Computed values

Crystal  Space group  System  Functional  Work function [eV]
Sr3Pt4Ge2  C2/m, no. 12  (001)-oriented surface, 8.5 Å film  HSEsol  3.7
In4SbSe3  I4/mmm, no. 139  (100)-oriented surface, 14.7 Å film  r²SCAN  4.2
Y3PtPd2In3  P-62m, no. 189  (10-10)-oriented surface, 6.6 Å film  HSE12s  3.1
MgZrZn2  -  (110) slab, about 12 Å thick, with Hf for the outermost Mg  r²SCAN  4.2